## Ir₃InB (Pm3̄m, #221)
r2SCAN results
density of states within about 0.4 eV of the Fermi level: 0.387 states/eV per atom

## In₅Te₂Se₂S (R3m, #160), iodine at the sulfur position, 1 of 4 replaced
PBEsol results
density of states within about 0.4 eV of the Fermi level: 0.419 states/eV per atom

## WMoC2 (Imm2), S substituting for C (next to 4 Mo and 2 W), 1 in 16
PBEsol results
density of states within about 0.4 eV of the Fermi level: 0.181 states/eV per atom

## Pd₁₄CuBi (Amm2, #38), neutral palladium monovacancy (site 5 of 7), 32-atom simulation cell
HSE06 results
density of states within about 0.4 eV of the Fermi level: 0.889 states/eV per atom

## Ta2Ru5Al3 (P-1), Si substituting for Al (site 1 of 2), 1 in 9
HSE06 results
density of states within about 0.4 eV of the Fermi level: 0.260 states/eV per atom

## Sr₂CaPt₆PdB₂ (P1̄, #2), neutral platinum on the boron site, 36-atom simulation cell
r2SCAN results
density of states within about 0.4 eV of the Fermi level: 0.349 states/eV per atom

## Ti₄NiCo (P4/mmm, #123)
SOGGA results
density of states within about 0.4 eV of the Fermi level: 0.945 states/eV per atom
spin polarisation near the Fermi level: -0.94 %
largest spin moment on one atom: 0.449 μB

## Y₆Ge₂BiTe₃ (C2/m, #12), neutral yttrium monovacancy (next to 3 Ge and 3 Te), 36-atom simulation cell
PBEsol results
remark: doubtful: it relaxed to a cell whose proportions differ from the given one's by over 8%
density of states within about 0.4 eV of the Fermi level: 0.299 states/eV per atom